Formula; Symmetry; Functional; Total magnetic moment per atom [μ_B/atom]
KSe2Sm; #166; HSE06; 1.25
CrHfN3Nb; #5; PBEsol; 0.32